Simulation summary

Calculations on KGdO2 in R-3m, #166 with r2SCAN+rVV10 yield an energy of formation of -3.0 eV per atom.
Calculations on V6As in Cmmm with DFT-PBEsol yield an energy of formation of -0.1 eV per atom.
Calculations on BaAuSn2Ge in I4mm, #107 with DFT-PBE yield an energy of formation of -0.5 eV per atom.
With DFT-r2SCAN, we obtain for SbAsS3 in P21/c an energy of formation of -0.2 eV per atom.
With r2SCAN+rVV10, we obtain for RbBi2IF6 in C2/m an energy of formation of -2.5 eV per atom.
Calculations on CsLaTc2O6 in Fm-3m, #225 with r2SCAN+rVV10 yield an energy of formation of -2.2 eV per atom.
Calculations on LaCoNS in P6_3mc, #186 with r2SCAN+rVV10 yield an energy of formation of -1.3 eV per atom.
Calculations on MnIrSi in Pnma, #62 with DFT-r2SCAN yield an energy of formation of -0.7 eV per atom.
Calculations on ScTaGa in P4/nmm with DFT-PBE yield an energy of formation of -0.4 eV per atom.
With DFT-r2SCAN, we obtain for LiCaMnH8 in I-4, #82 an energy of formation of -0.3 eV per atom.
Calculations on Hf9Pd10 in P4/mmm, #123 with DFT-r2SCAN yield an energy of formation of -0.5 eV per atom.
Calculations on gamma′-Ni3Ga with r2SCAN+rVV10 yield an energy of formation of -0.3 eV per atom.
With DFT-PBE, we obtain for LiB3O5 in P21 an energy of formation of -2.3 eV per atom. In the lab, Li2B6O10 (Pna21) shows a formation enthalpy of -1113.7 kcal/mol (polycrystal, 298 K, solution calorimetry).
With DFT-r2SCAN, we obtain for Sr2Pt2Hg in Immm an energy of formation of -0.8 eV per atom.
Calculations on K4YAc6Cl25 in Pm, #6 with HSEsol yield an energy of formation of -2.6 eV per atom.
With DFT-r2SCAN, we obtain for LiBPO4F in Cc, #9 an energy of formation of -2.6 eV per atom.